DFT results

## Zr3Cu4Ga2 (space group P-62m)
optB88-vdW results
cell volume per atom: 16.2 Å^3/atom

## Sr3Al2As4 (space group C2/c)
r2SCAN+D3(BJ) results
cell volume per atom: 26.5 Å^3/atom

## WOF3 (space group Cmcm), +2.4% biaxial strain in the (100) plane
r2SCAN+rVV10 results
cell volume per atom: 12.8 Å^3/atom

## Mg2SiGeO6 (space group C2/m)
DFT (LDA) results
cell volume per atom: 8.5 Å^3/atom